DFT results

Within PET-MAD-S 1.6 (machine-learned potential), the (10-10) face of AuCuSb2 (P-3m1, No. 164) (7.5 Å film) is found to have an E_surf of 0.3 J m-2.
The (100) face of AgInSe2 (P4/nmm, No. 129) (7.9 Å film) was studied in WC (remark: doubtful: it includes the strain energy of another functional's geometry), where its E_surf equals 0.5 J m-2.
The (10-10) surface of CoCuSn2 (P-3m1) (3.4 Å film) was studied in r2SCAN (remark: doubtful: it includes the strain energy of another functional's geometry), where its E_surf equals 1.1 J m-2.
The (110) face of NbP (I41md, No. 109) (8.2 Å film) was studied in PET-OMAD-S+D3(BJ) (machine-learned potential), where its E_surf equals 3.3 J m-2.
Within PBEsol, the (11-20) face of Pb3SSeTe (P3m1, No. 156) (8.6 Å film) (remark: doubtful: it includes the strain energy of another functional's geometry) is found to have an E_surf of 0.4 J m-2.
The (100) face of Si3CGe2 (Imm2, No. 44) (7.2 Å film) was studied in PBEsol, where its E_surf equals 1.2 J m-2.
Within MACE-MPA-0 (machine-learned potential), the (10-10) surface of AgZn2 (P63/mmc) (13.1 Å film) is found to have an E_surf of 0.7 J m-2.
Within PET-OMat-S (machine-learned potential), the (001) surface of In3GaBi4 (I-42m) (4.9 Å film) is found to have an E_surf of 0.1 J m-2.